Simulation summary

In3P2As (space group Cm), Cm order with 39% unlike pairs / rSCAN (remark: doubtful: it includes the strain energy of another functional's geometry) / heat of formation -0.38 eV/atom
TiNb2MoN4 (space group P-3m1) / PBEsol / volume 10.2 Å³/atom